Formula	Symmetry	Case	Functional	Remark	Result
orthorhombic C$_{5}$Si$_{4}$Sn	Imm2, orthorhombic	-	GFN1-xTB (tight binding)	doubtful	harmonic average of the effective mass of holes over crystal directions 0.832 mₑ
hexagonal NNi$_{3}$(11-20)	-	slab thickness = 11.5 Å	PBEsol	-	theoretical VBM–CBM gap 0.00 eV
hexagonal Ga$_{2}$SSe	P6$_{3}$mc, hexagonal	2D form, 1L	PBE+D3(BJ)	doubtful	ionization energy 5.92 eV
tetragonal GeHfO$_{4}$(100)	I-4m2, tetragonal	slab thickness = 7.7 Å	HSE06@PBE	-	theoretical VBM–CBM gap 4.46 eV
trigonal Li$_{2}$N$_{2}$Sn	P-3m1, trigonal	-	PET-OMAD-S (machine-learned potential)	-	cell volume per atom 10.0 Å³ per atom
trigonal AgW$_{2}$(11-20)	P-3m1, trigonal	slab thickness = 11.6 Å	LDA	-	theoretical VBM–CBM gap 0.00 eV
Sc3InGaN5	R3m	-	LDA	-	mean clamped-ion dielectric constant 9.363; long-wavelength index of refraction (isotropic average) 3.060
Sb2Te3	Pnma	sheet, 1 layer	PBE+D3(BJ)	-	avg. NN distance r$_{NN}$ 2.920 Å; distance between the outermost atomic planes 6.595 Å; lattice constant a 4.236 Å; b-axis lattice constant 10.34 Å
SiTi	-	(010)-cut slab, t ≈ 8 Å, outermost Ti atoms replaced with W	LDA+SOC	-	workfunction 4.57 eV
Zn2GeO4	I-42d	(110) surface, 12.6 Å film	PBEsol	-	surface energy 0.91 J m⁻²
orthorhombic GaSiTi$_{2}$	Pmc2$_{1}$, orthorhombic	-	PBEsol	doubtful: it includes the strain energy of another functional's geometry	E$_{form}$ -0.65 eV per atom
tetragonal Al$_{2}$AsSb	P-4m2, tetragonal	-	PBE+D3(BJ)	doubtful: it includes the strain energy of another functional's geometry	E$_{form}$ -0.22 eV per atom
cubic VW$_{3}$	Fm-3m, cubic	-	PBEsol	-	theoretical density 16.66 g/cc; avg. NN distance r$_{NN}$ 2.692 Å; lattice constant a 6.217 Å; mean V–neighbor distance (8 nearest neighbors) 2.692 Å; mean W–neighbor distance (8 nearest neighbors) 2.692 Å
trigonal C$_{2}$PbSi	P3m1, trigonal	point defect Ga$_\text{Si}$ (site 2 of 3), 1 in every 9 substituted	r2SCAN	-	theoretical widest DOS gap near the Fermi level E$_{F}$ 0.466 eV; theoretical gap between the highest occupied and lowest unoccupied levels 0.000 eV
AuIn2	Fm-3m	Pt substituting for Au, 1 in 8	r2SCAN	doubtful	density of states N(E) averaged over approximately E$_{F}$ ± 0.4 eV 0.300 states/eV per atom
Zr2Al	I4/mcm	-	PBE	-	density of states N(E) averaged over approximately E$_{F}$ ± 0.4 eV 1.116 states/eV per atom